Simulation summary

DFT (r2SCAN) predicts that rhombohedral N₄ScZr₃ in R3̄m has a calculated density of 6.54 g cm⁻³, a decomposition energy (negative if stable) of 14 meV/atom, a cohesive energy of the solid of 7.05 eV atom⁻¹ and a Fermi-level density of states of 0.29 per eV per atom. r²SCAN+U predicts that tetragonal Ba₂Cu₃GdO₆ in P4/mmm has a calculated density of 6.70 g cm⁻³ and a decomposition energy (negative if stable) of -14 meV/atom. DFT (r2SCAN) gives orthorhombic CrNi₂Se₄ in Imma a calculated density of 6.15 g cm⁻³, a decomposition energy (negative if stable) of 23 meV/atom, a cohesive energy of the solid of 3.78 eV atom⁻¹ and a Fermi-level density of states of 0.40 per eV per atom. DFT (r2SCAN) predicts that triclinic CuMn₂O₁₂P₃ in P1̄ has a calculated density of 3.66 g cm⁻³, a decomposition energy (negative if stable) of 46 meV/atom and a cohesive energy of the solid of 5.09 eV atom⁻¹. r²SCAN+D4 predicts that paraelectric ISSb has a calculated density of 5.07 g cm⁻³ and a decomposition energy (negative if stable) of -33 meV/atom. Measurements on ISSb (Pnma) find a density of 5.33 g/cm³ (308 K, X-ray). DFT (r2SCAN) predicts that Ca2Pd4In3 in Cmce has a calculated density of 7.60 g cm⁻³, a decomposition energy (negative if stable) of 13 meV/atom, a cohesive energy of the solid of 3.81 eV atom⁻¹ and a Fermi-level density of states of 0.40 per eV per atom. r²SCAN+rVV10 predicts that tetragonal Cd₅Se₈Tl₂ in I4̄m2 has a calculated density of 6.13 g cm⁻³, a decomposition energy (negative if stable) of 30 meV/atom and a cohesive energy of the solid of 2.75 eV atom⁻¹. r²SCAN+rVV10 predicts that tetragonal La₂Se₄Sr in I4̄2d has a calculated density of 5.96 g cm⁻³, a decomposition energy (negative if stable) of -16 meV/atom and a cohesive energy of the solid of 5.40 eV atom⁻¹. HSE06+D3 gives Ho2O2Se in P-3m1 a calculated density of 8.96 g cm⁻³ and a decomposition energy (negative if stable) of -105 meV/atom. DFT (r2SCAN) gives SnV6O12 in R-3 a calculated density of 5.39 g cm⁻³, a decomposition energy (negative if stable) of 68 meV/atom, a cohesive energy of the solid of 5.90 eV atom⁻¹ and a Fermi-level density of states of 0.33 per eV per atom. DFT (r2SCAN) predicts that orthorhombic KN₅ in Cmcm has a calculated density of 1.90 g cm⁻³, a decomposition energy (negative if stable) of 163 meV/atom and a cohesive energy of the solid of 4.10 eV atom⁻¹. Experimentally, KN5 (phase not stated) has a density of 2.002 g/cm³ (single crystal, 150 K, X-ray diffraction). DFT (r2SCAN) gives Cu2SiS3 in P21/c a calculated density of 3.79 g cm⁻³, a decomposition energy (negative if stable) of 44 meV/atom and a cohesive energy of the solid of 4.07 eV atom⁻¹. Experiment gives Cu2SiS3 (tetragonal) a density of 3.63 g/cm³ (300 K, low-temperature allotrope).